Calculated properties

Compound & Case & Method & Remark & Result \\
\hline
In-Zn-O in the amorphous phase (In:Zn at. ratio 5:1) & O atom (bonded to 4 In at 2.20 to 2.25 Å), quenched sample no. 3, free of defects & r2SCAN & such values missed their lab check; a learned potential made the glass & ¹⁷O quadrupolar coupling constant C_Q -2.46 MHz; electric field gradient asymmetry parameter 0.77 \\
amorphous In-Zn oxide (In:Zn = 2:1) & O atom (bonded to 2 In and 2 Zn; 2.80 Å from the defect) at interstitial H (charge -1; as H on metal; nearest metals In at 1.9 Å, In at 2.0 Å, Zn at 2.5 Å, Zn at 2.8 Å and In at 3.0 Å) & HSE06 on r2SCAN geometries & such values missed their lab check; a learned potential made the glass; usually not the lowest form at this charge & ¹⁷O quadrupolar coupling constant C_Q 1.68 MHz \\
In-Ga-O in the amorphous phase (In:Ga at. ratio 1:1) & O atom (bonded to 2 In and 2 Ga at 1.93 to 2.20 Å), quenched sample no. 6, free of defects & HSE06 on r2SCAN geometries & such values missed their lab check; a learned potential made the glass & ¹⁷O quadrupolar coupling constant C_Q -2.35 MHz \\
In-Ga-O in the amorphous phase (In:Ga at. ratio 1:5) & O atom (bonded to 3 Ga; 2.61 Å from the defect) at an O vacancy holding one H (charge +1; as H on metal; the missing O was bonded to 3 Ga; nearest metals Ga at 1.8 Å, Ga at 1.9 Å, Ga at 2.2 Å, Ga at 3.6 Å and Ga at 3.8 Å) & HSE06 on r2SCAN geometries & such values missed their lab check; a learned potential made the glass & ¹⁷O quadrupolar coupling constant C_Q 5.51 MHz \\
amorphous Ga-Zn oxide (Ga:Zn = 1:5) & O atom (bonded to 4 Zn; 3.79 Å from the defect) at interstitial H (charge -1; as a hydroxyl; nearest metals Zn at 2.3 Å, Zn at 2.5 Å, Zn at 2.8 Å, Zn at 3.0 Å and Zn at 3.4 Å) & HSE06 on r2SCAN geometries & such values missed their lab check; a learned potential made the glass; metals trap two of the electrons, and in HSE06 such forms are almost never as stable as charge +1; includes a lasting rearrangement of the glass; the sign means little, as η is near 1 & ¹⁷O quadrupolar coupling constant C_Q 2.86 MHz \\
amorphous In-Ga-Zn oxide (In:Ga:Zn = 2:3:1) & O atom (bonded to 2 In and 1 Ga; 3.38 Å from the defect) at an O vacancy (charge +2; the missing O was bonded to 3 In and 1 Ga; nearest metals In at 2.4 Å, In at 2.4 Å, In at 2.5 Å, Ga at 2.6 Å and Ga at 2.6 Å) & r2SCAN & such values missed their lab check; a learned potential made the glass; includes a lasting rearrangement of the glass & ¹⁷O quadrupolar coupling constant C_Q 5.58 MHz; electric field gradient asymmetry parameter 0.29 \\
amorphous Ga-Zn oxide (Ga:Zn = 2:1) & O atom (bonded to 2 Ga and 1 Zn; 3.15 Å from the defect) at an O vacancy holding one H (charge -1; as H on metal; the missing O was bonded to 3 Ga; nearest metals Ga at 1.5 Å, Ga at 1.7 Å, Ga at 2.1 Å, Zn at 3.6 Å and Ga at 3.6 Å) & HSE06 on r2SCAN geometries & such values missed their lab check; a learned potential made the glass; metals trap two of the electrons & ¹⁷O quadrupolar coupling constant C_Q 5.52 MHz \\
amorphous In-Ga-Zn-O (In:Ga:Zn = 1:3:2) & O atom (of a hydroxyl; neighbours Ga at 1.96 Å (which has 3 O), Zn at 2.01 Å (5 O), Zn at 2.20 Å (4 O); H at 1.000 Å; 1.0 Å from the defect) at an O vacancy holding two H (charge +2; as one H on metal and a hydroxyl; the missing O was bonded to 2 Ga and 2 Zn; nearest metals Zn at 1.5 Å, Ga at 1.9 Å, Zn at 2.2 Å, Ga at 2.3 Å and Ga at 3.3 Å) & HSE06 on r2SCAN geometries & such values missed their lab check; a learned potential made the glass & ¹⁷O quadrupolar coupling constant C_Q -3.54 MHz; electric field gradient asymmetry parameter 0.85 \\
In-Zn-O in the amorphous phase (In:Zn at. ratio 1:1) & O atom (bonded to 1 In and 2 Zn; to 2 In and 2 Zn without the defect; 3.62 Å from the defect) at interstitial H (charge -1; as H on metal; nearest metals In at 1.9 Å, Zn at 2.0 Å, In at 2.2 Å, In at 3.0 Å and In at 3.4 Å) & r2SCAN & such values missed their lab check; a learned potential made the glass; usually not the lowest form at this charge; includes a lasting rearrangement of the glass & ¹⁷O quadrupolar coupling constant C_Q -2.17 MHz; electric field gradient asymmetry parameter 0.79 \\
In-Ga-O in the amorphous phase (In:Ga at. ratio 1:2) & O atom (bonded to 1 In and 2 Ga; 3.97 Å from the defect) at an O vacancy holding two H (charge +2; as one H on metal and a hydroxyl; the missing O was bonded to 3 Ga; nearest metals Ga at 2.0 Å, Ga at 2.1 Å, Ga at 2.3 Å, Ga at 2.8 Å and Ga at 3.1 Å) & LAK on r2SCAN geometries & such values missed their lab check; a learned potential made the glass & ¹⁷O quadrupolar coupling constant C_Q 5.81 MHz \\
amorphous In-Zn oxide (In:Zn = 1:5) & O atom (of a hydroxyl; neighbours Zn at 1.97 Å (which has 5 O), Zn at 2.05 Å (5 O), Zn at 2.09 Å (5 O); H at 0.969 Å; 0.97 Å from the defect) at interstitial H (charge +1; as a hydroxyl; nearest metals Zn at 2.4 Å, Zn at 2.5 Å, Zn at 2.5 Å, Zn at 2.6 Å and Zn at 2.6 Å) & r2SCAN & such values missed their lab check; a learned potential made the glass; includes a lasting rearrangement of the glass & ¹⁷O quadrupolar coupling constant C_Q -6.63 MHz; electric field gradient asymmetry parameter 0.11 \\
amorphous In-Zn oxide (In:Zn = 1:2) & O atom (bonded to 2 In and 3 Zn; 3.95 Å from the defect) at interstitial H (charge +1; as a hydroxyl; nearest metals Zn at 2.4 Å, Zn at 2.5 Å, Zn at 2.5 Å, In at 2.6 Å and Zn at 2.6 Å) & HSE06 on r2SCAN geometries & such values missed their lab check; a learned potential made the glass & ¹⁷O quadrupolar coupling constant C_Q -1.89 MHz \\
amorphous In-Ga-Zn oxide (In:Ga:Zn = 2:1:3) & O atom (of a hydroxyl; neighbours In at 2.20 Å (which has 5 O), Zn at 2.26 Å (5 O), In at 2.40 Å (6 O); H at 1.005 Å; 1.0 Å from the defect) at interstitial H (charge +1; as a hydroxyl; nearest metals In at 2.5 Å, In at 2.6 Å, Ga at 2.6 Å, Zn at 2.7 Å and In at 2.7 Å) & HSE06 on r2SCAN geometries & such values missed their lab check; a learned potential made the glass; the sign means little, as η is near 1 & ¹⁷O quadrupolar coupling constant C_Q -3.49 MHz; electric field gradient asymmetry parameter 0.90 \\
In-Ga-O in the amorphous phase (In:Ga at. ratio 3:1) & O atom (bonded to 2 In and 1 Ga; 2.44 Å from the defect) (the lower in coupling of 2 such) at interstitial H (charge -1; as H on metal; nearest metals In at 2.0 Å, In at 2.1 Å, In at 2.1 Å, In at 2.4 Å and In at 4.0 Å) & HSE06 on r2SCAN geometries & such values missed their lab check; a learned potential made the glass; usually not the lowest form at this charge & ¹⁷O quadrupolar coupling constant C_Q 5.05 MHz \\
In-Zn-O in the amorphous phase (In:Zn at. ratio 1:3) & O atom (bonded to 2 In and 2 Zn; 3.39 Å from the defect) at an O vacancy holding one H (charge +1; as H on metal; the missing O was bonded to 3 In and 1 Zn; nearest metals In at 2.0 Å, In at 2.3 Å, Zn at 2.6 Å, In at 2.7 Å and In at 3.6 Å) & r2SCAN & such values missed their lab check; a learned potential made the glass & ¹⁷O quadrupolar coupling constant C_Q 2.61 MHz; electric field gradient asymmetry parameter 0.69 \\
In-Ga-O in the amorphous phase (In:Ga at. ratio 2:1) & O atom (bonded to 1 In and 2 Ga; 3.98 Å from the defect) at an O vacancy holding two H (charge +2; as one H on metal and a hydroxyl; the missing O was bonded to 1 In and 2 Ga; nearest metals Ga at 1.8 Å, Ga at 2.0 Å, In at 2.6 Å, In at 3.3 Å and In at 3.3 Å) & r2SCAN & such values missed their lab check; a learned potential made the glass; includes a lasting rearrangement of the glass & ¹⁷O quadrupolar coupling constant C_Q 4.38 MHz; electric field gradient asymmetry parameter 0.71 \\